crystal	case	theory	remark	¹⁷O quadrupole coupling C_Q (eQV_zz/h) [MHz]
low-density amorphous InGaZnO4 (5.53 g/cm³)	O atom (bonded to 2 In, 1 Ga and 1 Zn; 2.79 Å from the defect) at interstitial H (charge -1; as H on metal; nearest metals Zn at 1.6 Å, Zn at 2.0 Å, Zn at 2.6 Å, Ga at 3.1 Å and Ga at 3.2 Å)	LAK on r²SCAN geometries	such values missed their lab check; a learned potential made the glass; usually not the lowest form at this charge	1.74